DFT results

* MnPt2Sn4 in R-3m, (0001) surface, 9.1 Å film: PET-OMat-S (machine-learned potential) surface energy per unit area 0.5 J m⁻²
* ZnEuSbF(101) surface in P4/nmm, t_film = 7.7 Å: HSE06 (remark: doubtful: it includes the strain energy of another functional's geometry) surface energy per unit area 0.5 J m⁻²
* zircon-type VYbO4(100) surface, t_film = 10.5 Å: SOGGA (remark: doubtful: it includes the strain energy of another functional's geometry) surface energy per unit area 0.6 J m⁻²
* GaNiFeMn(110) surface in F-43m, t_film = 8.0 Å: r2SCAN (remark: doubtful: it includes the strain energy of another functional's geometry) surface energy per unit area 1.9 J m⁻²